DFT results

rhombohedral RbK2LaCl6 (space group R3, no. 146), +4.5% strain along [0001], no Poisson relaxation
functional: rSCAN
calculated band gap: 5.23 eV